bare W(110) surface, reaction AlMe3 → C3H8Al* + H* (by C-H scission; AlMe3 = trimethylaluminium), supercell area of 1.13 nm²
functional: r2SCAN+rVV10
QTAIM charge of the reacting W atom at the transition state: 0.12 e
QTAIM charge of the reacting C atom at the transition state: -0.91 e
QTAIM charge of the reacting H atom at the transition state: -0.27 e